MgZn2SSe2 (P-3m1) was studied in PET-OMat-S (machine-learned potential), where its minimum optical phonon frequency ω_min at the Γ point (imaginary modes negative) equals -119.3 cm⁻¹.

As2 Nb3 P2 Ta1 (Pmm2) was studied in SevenNet-l3i5 (machine-learned potential), where its minimum optical phonon frequency ω_min at the Γ point (imaginary modes negative) equals 66.21 cm⁻¹.

C (R-3m) (+2% biaxial strain parallel to (0001)) was studied in LDA, where its minimum optical phonon frequency ω_min at the Γ point (imaginary modes negative) equals 16.34 cm⁻¹.

Within GGA-PBEsol, Cs2YAsSe (P-6m2) (+0.8% uniaxial strain along [11-20]) is found to have a minimum optical phonon frequency ω_min at the Γ point (imaginary modes negative) of -51.24 cm⁻¹.

Within MACE-MPA-0 (machine-learned potential), O3 W1 (Pm-3m) is found to have a minimum optical phonon frequency ω_min at the Γ point (imaginary modes negative) of -100.2 cm⁻¹.

F3 Ga4 N3 (C2) was studied in PET-MAD-S 1.6 (machine-learned potential), where its minimum optical phonon frequency ω_min at the Γ point (imaginary modes negative) equals 137.6 cm⁻¹.

Within GGA-PBEsol, 3C-SiC (+1% axial strain in the [001] direction) is found to have a minimum optical phonon frequency ω_min at the Γ point (imaginary modes negative) of 797.9 cm⁻¹.

Hg3CdS2Te2 (P4/mmm) was studied in PET-MAD-S 1.6 (machine-learned potential), where its minimum optical phonon frequency ω_min at the Γ point (imaginary modes negative) equals -33.92 cm⁻¹.

Within GGA-PBEsol, rock-salt LiCl (Fm-3m) (+2% biaxial strain parallel to (001)) is found to have a minimum optical phonon frequency ω_min at the Γ point (imaginary modes negative) of 159.3 cm⁻¹, an average high-frequency dielectric constant of 3.030, a static refractive index n(0) averaged over directions of 1.741 and a birefringence n_∥ − n_⊥ relative to the optic axis of -0.007. Measurements on unstrained LiCl (Fm-3m) find an electronic permittivity of 2.7 (table mostly at 300 K) and a refractive index of 1.662 (at 589 nm, 298 K).

cubic RbPbBr3 (Pm-3m) was studied in PBE+D3(BJ), where its minimum optical phonon frequency ω_min at the Γ point (imaginary modes negative) equals -27.45 cm⁻¹.

O6 Pb1 Sn1 Sr1 Zr1 (F-43m) was studied in GGA-PBEsol, where its minimum optical phonon frequency ω_min at the Γ point (imaginary modes negative) equals -169.2 cm⁻¹, its average high-frequency dielectric constant equals 5.437, its static refractive index n(0) averaged over directions equals 2.332 and its birefringence n_∥ − n_⊥ relative to the optic axis equals 0.000.

1T-PtSe2 was studied in r²SCAN+rVV10 (remark: doubtful: it relaxed to a cell whose proportions differ from the given one's by over 8%), where its minimum optical phonon frequency ω_min at the Γ point (imaginary modes negative) equals 175.6 cm⁻¹.